First-principles data

crystal  symmetry  case  method  remark  result
ZB InAs  -  O interstitial defect, with the pure elements as reservoirs  r2SCAN+rVV10 with HSE06 band edges  a lower state may be missing; not checked against measurements  ΔHf (EF = E_VBM + Eg/2) -0.79 eV; preferred defect charge q with the electron chemical potential at mid-gap 0.00 e
the gas-phase dissociative ionization e⁻ + RuFCl3 → RuCl3 + F⁺ + 2 e⁻  -  -  r2SCAN-D4//ωB97X-D3(BJ)  not checked against measurements; a ground state's spin is unsure  0 K thermochemical threshold energy 20.90 eV
rearranged, fluorinated (110) surface of rutile TiO2 with terminal and bridging fluorine, after adsorbing 0.9 molecules of HF per square nanometer  -  1.15 nm² cell  r2SCAN+rVV10  from a provisional projection; sensitive to the slab's thickness  mean F-Ti ICOHP for added F bonded to 1 Ti -6.46 eV; ICOBI-derived mean bond order of F–Ti bonds formed by added F having 1 Ti in the first coordination shell 0.97
interstitial O at the coincidence interface of tetragonal MoSi2(110) with bcc Ta(110)  -  one solute atom per 1.06 nm², matched at 3:7 surface cells, rotated by 24.7°, Ta strained by 1.4% and -3.1%  r2SCAN  not checked against measurements; an idealized interface, with no sites tried inside the Ta; the conductor would break within itself first  free-surface segregation energy from an interstitial site in bulk MoSi2 (negative if bound) (solute on the Ta fracture surface) -6.40 eV
fluorinated monoclinic ZrO2(-111), with 18.0 F per nm²  -  band of the Zr-F stretch of F bonded to two Zr (mixed with the antisymmetric Zr-F stretch of F bonded to three Zr; skeletal bend at Zr bonded to five F and three O; 6 modes per cell), 1.3 nm² cell  rev-vdW-DF2  such values missed their lab check in r2SCAN+rVV10; less sure, as it couples to atoms that were held  intensity-weighted band centre (harmonic) 523 cm^-1
cubic Mo  Im-3m  substitutional-interstitial Ti-N pair (Ti on the Mo site), 108-site supercell, 1.89 Å apart, sharing 4 host neighbours, N beside 5 Mo  r2SCAN  -  d_min(N-Mo) 1.94 Å
the Si adatom on Pt-terminated I4/mmm Pt2Si(101)  -  ideal cut, lowest-energy termination  RPBE + transition-state theory with r2SCAN vibrations  the same calculation in r2SCAN missed its lab check on pure metals' adatoms; this ideal face wouldn't be stable in equilibrium  log10 of the defect diffusion coefficient in cm²/s at 300 °C perpendicular to [010] -5.8; decimal logarithm of the thickness-weighted surface mass diffusivity δD in cm³/s at 100 °C, across [010], in the stoichiometric crystal -27.9; decimal logarithm of the thickness-weighted surface mass diffusivity δD in cm³/s at 300 °C, across [010], in the stoichiometric crystal -21.7; decimal logarithm of the thickness-weighted surface mass diffusivity δD in cm³/s at 400 °C, across [010], in the stoichiometric crystal -20.0
solution equilibrium [Hf(OH)6]^2- + C3H4O4 <=> [Hf(C3H2O4)(OH)4]^2- + 2 H2O with water as the solvent  -  ligand, in any protonation state: malonate  PBE0-D3(BJ)/SMD//B3LYP-D4 with 12 explicit outer waters  not checked against measurements, and ωB97M-V/SMD's mean absolute error on binding constants is 1.8 log units; a structure keeps a stray imaginary mode  log K at 25 °C 15.9